Formula & System & Theory & Remark & E$_{B}$(C 1s) (adsorbate-free surface E$_{vac}$ = 0, calibrated to one experimental line) [eV] \\
\hline
TMS-functionalized α-cristobalite SiO$_{2}$(101) with 2.4 O-TMS and 2.4 OH per nm² & C atom (in a molecule with no bond to the surface; bonded to 3 H and N; one of 6 alike) of intact adsorbed HfCp(NMe2)3, adsorbed at a surface density of 0.61 × 10¹⁴ per cm² & PBEsol ΔSCF on r²SCAN+rVV10 geometries & its lab check passed, but had no case like this; one of several forms of this termination & 289.97 \\